Computed values

With r²SCAN, we obtain for Hg₂OS (space group No. 8) a formation energy of -0.21 eV per atom.
With optB88-vdW, we obtain for Pt₂TaScCa (space group No. 119) a formation energy of -0.83 eV per atom.